Computed values

Ni$_{2}$Zn$_{3}$Sn$_{2}$ [P6$_{3}$/mmc, hexagonal] was studied in DFT-r2SCAN, where its electronic density of states at the Fermi level N(E$_{F}$) equals 0.28 per eV per atom.
Within r2SCAN+U+rVV10, Cu$_{3}$O$_{2}$(AsF$_{6}$) [C2/m, monoclinic] is found to have an electronic density of states at the Fermi level N(E$_{F}$) of 0.051 per eV per atom.
Ba$_{2}$Ir$_{2}$Sn$_{2}$N [C2/m, monoclinic] was studied in DFT-r2SCAN, where its electronic density of states at the Fermi level N(E$_{F}$) equals 0.54 per eV per atom.
CaY$_{5}$In$_{4}$ [P4/mmm, tetragonal] was studied in DFT-r2SCAN, where its electronic density of states at the Fermi level N(E$_{F}$) equals 0.52 per eV per atom.
Within DFT-r2SCAN, NiCu [Cm, monoclinic] is found to have an electronic density of states at the Fermi level N(E$_{F}$) of 0.80 per eV per atom.
Ca2Au7Sn [P-4m2] was studied in DFT-r2SCAN, where its electronic density of states at the Fermi level N(E$_{F}$) equals 0.33 per eV per atom.
FeRh$_{2}$Pt$_{5}$ [Fmmm, orthorhombic] was studied in DFT-r2SCAN, where its electronic density of states at the Fermi level N(E$_{F}$) equals 0.99 per eV per atom.
Within DFT-r2SCAN, rock-salt ThC [Fm$\bar{3}$m, cubic] is found to have an electronic density of states at the Fermi level N(E$_{F}$) of 0.40 per eV per atom.
Within DFT-r2SCAN, Ca$_{2}$Au$_{3}$Zn$_{4}$Sn [P$\bar{4}$m2, tetragonal] is found to have an electronic density of states at the Fermi level N(E$_{F}$) of 0.41 per eV per atom.
Within DFT-r2SCAN, Y$_{5}$CuS$_{4}$ [C2/m, monoclinic] is found to have an electronic density of states at the Fermi level N(E$_{F}$) of 0.43 per eV per atom.
Pd$_{3}$Pt$_{2}$Ag$_{3}$ [Immm, orthorhombic] was studied in DFT-r2SCAN, where its electronic density of states at the Fermi level N(E$_{F}$) equals 0.68 per eV per atom.
TaPd$_{2}$Pt [I4/mmm, tetragonal] was studied in DFT-r2SCAN, where its electronic density of states at the Fermi level N(E$_{F}$) equals 0.37 per eV per atom.
Within DFT-r2SCAN, Fe$_{4}$Ni$_{4}$Rh$_{5}$ [I4/m, tetragonal] is found to have an electronic density of states at the Fermi level N(E$_{F}$) of 0.63 per eV per atom.
Within DFT-r2SCAN, AgBiVO5 [C2/c] is found to have an electronic density of states at the Fermi level N(E$_{F}$) of 0.057 per eV per atom.
Within DFT-r2SCAN, Sc$_{2}$MoC$_{2}$ [C2/c, monoclinic] is found to have an electronic density of states at the Fermi level N(E$_{F}$) of 0.48 per eV per atom.
Within DFT-r2SCAN, SrLa$_{3}$Rh$_{4}$O$_{12}$ [Pm, monoclinic] is found to have an electronic density of states at the Fermi level N(E$_{F}$) of 0.35 per eV per atom.